First-principles data

orthorhombic Ca4GaTaO8 (Cmmm) by r2SCAN (remark: doubtful) => hole effective mass (harmonic mean over directions) 1.508 mₑ
tetragonal ordered HgSnS1.5Te0.5 (P4mm) by TPSS => spectral reflectance at 589 nm 46.70 %, n(589 nm) 3.883, Im(ñ) at 589 nm 2.301, n(193 nm) 1.261, Im(ñ) at 193 nm 1.603